Calculated properties

[DFT (r2SCAN)] a-Ga₂O₃, O atom (bonded to 3 Ga; 2.51 Å from the defect) at an O vacancy holding one H (charge +1; as H on metal; the missing O was bonded to 3 Ga; nearest metals Ga at 1.7 Å, Ga at 2.0 Å, Ga at 2.0 Å, Ga at 2.9 Å and Ga at 3.1 Å) (remark: not checked against measurements; a learned potential made the glass; without the cell's charged background, about 0.2 eV higher per unit of positive charge; with the core hole its sign may differ): initial-state O 1s binding-energy shift (relative to its element's mean in the defect-free film) = 0.50 eV, initial-state O 1s binding-energy shift (relative to the same atom without the defect) = 0.41 eV
[DFT (r2SCAN)] underdense amorphous InGaZnO₄ of density 5.53 g/cm³, O atom (bonded to 1 In and 2 Ga; 3.76 Å from the defect) at interstitial H (charge -1; as a hydroxyl; nearest metals In at 2.6 Å, Ga at 2.6 Å, Ga at 3.1 Å, In at 3.3 Å and Ga at 3.4 Å) (remark: not checked against measurements; a learned potential made the glass; metals trap two of the electrons, and in HSE06 such forms are almost never as stable as charge +1; without the cell's charged background, about 0.2 eV higher per unit of positive charge; with the core hole its sign may differ): initial-state O 1s binding-energy shift (relative to its element's mean in the defect-free film) = 0.14 eV, initial-state O 1s binding-energy shift (relative to the same atom without the defect) = -0.25 eV
[LAK on r2SCAN geometries] amorphous In-Ga-Zn oxide (In:Ga:Zn = 1:3:6), Zn atom (neighbours O at 1.92, 1.96, 1.97 and 1.98 Å; nearest metal Zn at 2.97 Å; 4.26 Å from the defect) at interstitial H (charge 0; as H on metal; nearest metals Ga at 1.8 Å, Ga at 2.5 Å, Zn at 2.7 Å, Zn at 3.1 Å and Zn at 3.3 Å) (remark: a learned potential made the glass; this form is never the stable one in HSE06): net s spin on the atom (in its PAW sphere) = -0.002 electrons, net p spin on the atom (in its PAW sphere) = 0.004 electrons, net d spin on the atom (in its PAW sphere) = 0.022 electrons
[harmonic transition-state theory on optB88-vdW//rev-vdW-DF2] the reaction Al(CH3)* + H* → Al* + CH4* on Co(0001) (remark: the same calculation in rev-vdW-DF2 missed its lab check on barriers): log10 of the forward rate constant in s⁻¹ (200 °C, per site at unit coverages) = -8.2, log10 of the forward rate constant in s⁻¹ (300 °C, per site at unit coverages) = -4.6, log10 of the forward rate constant in s⁻¹ (400 °C, per site at unit coverages) = -2.0, log10 of the backward rate constant in s⁻¹ (300 °C, per site at unit coverages) = 0.3
[ωB97M-V//ωB97X-D3(BJ)] the gas-phase dissociative ionization e⁻ + SnF4(NH3) → SnF4⁺ + NH3 + 2 e⁻ (remark: not checked against measurements): thermochemical threshold energy at 0 K = 15.20 eV
[r2SCAN+rVV10] wurtzite-type Zn₀.₆₇Mg₀.₃₃O substituted with lithium on 8.33% of the cation sites and compensating oxygen vacancies on 4.17% of the oxygen sites, σ = 0, single SQS configuration, Zn₂₈Mg₁₆Li₄O₄₆ (remark: not checked against measurements): electromechanical coupling kt² = 15.5 %
[transition-state theory on r2SCAN+rVV10] clean (0001) surface of ruthenium, acetone adsorbed, 1.01 nm² surface unit cell, gas-phase pressure of 10 Pa: log10 of the equilibrium fractional coverage by the intact molecule, ignoring reactions (250 °C) = -2.1
[r2SCAN+rVV10] O-deficient, Sc-doped monoclinic HfO₂ (P21/c), 6.25% of cation sites holding Sc and 1.56% of O sites empty for charge neutrality, 0% biaxial strain relative to the polar phase's (001) plane, lowest-energy orientation for this phase, one Hf₃₀Sc₂O₆₃ SQS cell: mean Born effective charge of Sc = 3.86 e, mean Born effective charge of Hf = 5.11 e, mean Born effective charge of O = -2.55 e